DFT results

[r2SCAN meta-GGA] B2CCe in R-3m, (0001) facet, Ce termination above B6C3: E_vac − EF = 1.4 eV
[r2SCAN meta-GGA] Ta12NbO33 in C2, (001) surface, ending in O over Nb: E_vac − EF = 5.3 eV
[r2SCAN meta-GGA] MnO8Sb2Sn in Cmmm, (001) facet, SbO2 termination above SnO2: E_vac − EF = 6.0 eV
[r2SCAN meta-GGA] Co2MnSn in Fm-3m, (111) surface, ending in half a plane of Mn over Co: E_vac − EF = 4.0 eV
[r2SCAN meta-GGA] Al5Co6Ga in Cmmm, (001) facet, 3 Co termination above 3 Al: E_vac − EF = 4.4 eV
[r2SCAN meta-GGA] UNiGa in P-62m, (10-10) surface, ending in UNiGa over Ga: E_vac − EF = 3.2 eV
[r2SCAN meta-GGA] PrRu4Sb12 in Im-3, (110) surface, ending in 2 Sb over Sb: E_vac − EF = 4.7 eV
[r²SCAN+rVV10] Ce3Al2I2 in C2/m, (20-1) surface, ending in I over Ce: E_vac − EF = 2.6 eV
[r2SCAN meta-GGA] Pd5S2 in C2/c, (110) facet, S termination above Pd: E_vac − EF = 5.1 eV
[r2SCAN meta-GGA] Fe15Ge in Cmmm, (110) facet, Fe3Ge termination above 4 Fe: E_vac − EF = 4.2 eV
[r2SCAN meta-GGA] SrV4O8 in C2/m, (20-1) surface, ending in O over O and 2 V: E_vac − EF = 5.2 eV
[r2SCAN meta-GGA] FePd3Pt4 in I4/mmm, (101) facet, a half layer of Fe termination above Pt: E_vac − EF = 5.0 eV
[r2SCAN meta-GGA] BaPd5 in P6/mmm, (0001) surface, ending in 3 Pd over BaPd2: E_vac − EF = 5.0 eV
[r2SCAN meta-GGA] YAgSb2 in P4/nmm, (102) surface, ending in AgSb over Y: E_vac − EF = 4.2 eV
[r2SCAN meta-GGA] Al3Ca2Pd in P63/mmc, (10-11) facet, Al termination above Pd: E_vac − EF = 3.7 eV
[r2SCAN meta-GGA] DyCu2Ge2 in I4/mmm, (101) surface, ending in half a plane of Dy over Cu: E_vac − EF = 3.3 eV
[r2SCAN meta-GGA] AgHf in P4/nmm, (101) facet, Ag termination above Ag: E_vac − EF = 4.0 eV
[r2SCAN meta-GGA] Fe6GaGe in P4/mmm, (100) facet, Fe2GaGe termination above 4 Fe: E_vac − EF = 4.6 eV
[r2SCAN meta-GGA] YSc2Zn in Immm, (001) surface, ending in Sc over Sc: E_vac − EF = 3.6 eV
[r2SCAN meta-GGA] Fe2GaMn in P4/mmm, (001) facet, MnGa termination above 2 Fe: E_vac − EF = 4.6 eV
[r2SCAN meta-GGA] IrO3 in R-3c, (10-11) facet, O termination above Ir: E_vac − EF = 6.5 eV
[r²SCAN+U] MoNb9O25 in C2, (001) facet, a half layer of O termination above a half layer of O and Mo: E_vac − EF = 7.1 eV
[r2SCAN meta-GGA] D022 NbPd3, (001) facet, 2 Pd termination above NbPd: E_vac − EF = 4.3 eV
[r2SCAN meta-GGA] CMoTa in P4/nmm, (001) facet, TaC termination above Mo: E_vac − EF = 4.0 eV